First-principles data

We ran rMGGAC on cesium iodide [P63/mmc] and found that its calculated Eg is 5.27 eV. Measurements on CsI (Pm-3m) find a band gap of 6.4 eV (host lattice of activated phosphor). When ordered AlP0.6Sb0.4 [R3m] is calculated with r²SCAN+SOC, the atomic volume is 23.9 Å³ per atom.